{"formula": "the reaction Pt(CH3)2(CO)* → Pt(CH3)2* + CO* on Pt(111)", "xc": "rev-vdW-DF2", "Pt-C distance in the transition state (breaking bond) [Å]": 2.80, "magnitude of the transition state's imaginary frequency (rigid slab) [cm-1]": 43, "net Bader charge on the adsorbate in the transition state [e]": 0.12, "zero-point correction to the forward barrier [eV]": -0.01}
{"formula": "the reaction Pt(CH2CHCH2)2* → Pt(CH2CHCH2)* + CH2CHCH2* on Si-terminated PtSi(011) (axes b < a < c) precovered with 3.8 N(CH3)2 per nm²", "case": "1.58 nm² cell", "xc": "rev-vdW-DF2", "Pt-C distance in the transition state (breaking bond) [Å]": 2.60, "magnitude of the transition state's imaginary frequency (rigid slab) [cm-1]": 73, "net Bader charge on the adsorbate in the transition state [e]": -1.32, "zero-point correction to the forward barrier [eV]": 0.00}